Simulation summary

Within MGGAC, rhombohedral Ga5 In2 Sb7 [R3m] is found to have an orientationally averaged effective hole mass (harmonic average) of 0.220 m₀.
rhombohedral Cd3 Mg2 S2 Se3 [R3m] was studied in BEEF-vdW, where its orientationally averaged effective hole mass (harmonic average) equals 0.362 m₀.
tetragonal Ga1 Nb1 O6 Pb2 [P4/mmm] was studied in r2SCAN meta-GGA, where its orientationally averaged effective hole mass (harmonic average) equals 0.508 m₀.
Within r2SCAN+SOC, La2SH4 [R-3m] is found to have an orientationally averaged effective hole mass (harmonic average) of 0.366 m₀.
Within r2SCAN+D3(BJ)-ATM, rhombohedral Be1 S3 Se1 Zn3 [R3m] is found to have an orientationally averaged effective hole mass (harmonic average) of 0.433 m₀.
trigonal Al2 Mg2 Se3 Te2 [P-3m1] was studied in r2SCAN+D3(BJ) (remark: doubtful: two programs disagree under rVV10), where its orientationally averaged effective hole mass (harmonic average) equals 0.703 m₀.
monoclinic Al1 Ba1 N3 Si1 [P21] was studied in r2SCAN meta-GGA, where its orientationally averaged effective hole mass (harmonic average) equals 0.963 m₀.
cubic O6 Os1 Rb2 Sr1 [Fm-3m] was studied in r2SCAN+D3(BJ) (remark: doubtful), where its orientationally averaged effective hole mass (harmonic average) equals 2.925 m₀.